## amorphous Ta2O5 with 4.7 OH per 100 Å² of surface, reaction O-H* + Ru(EtCp)2 → O-Ru(EtCp)* + EtCpH (Ru(EtCp)2 = bis(ethylcyclopentadienyl)ruthenium), surface cell area 1.27 nm²
r2SCAN+rVV10 results
remark: one patch of a glass that a learned potential made; the slab has a lower form
H–C separation at the saddle point for the bond that forms: 1.10 Å
Ru–O separation at the saddle point for the bond that forms: 2.97 Å
d_TS(O–H) of the bond cleaved in the reaction: 2.10 Å
smallest of the 5 scissile ruthenium–carbon bond distances at the transition state: 2.19 Å
longest of the 5 scissile Ru–C bond lengths in the TS geometry: 2.48 Å
TS imaginary frequency (lower bound): 38 cm⁻¹

## cation-codoped polar orthorhombic ZrO2 containing La (12.5% of cation sites) and Ta (12.5% of cation sites), relaxed lattice parameters and positions (zero stress), one Zr24La4Ta4O64 SQS, no configurational averaging
DFT-LDA results
remark: not checked against measurements
average ion-clamped dielectric constant ε_∞: 5.53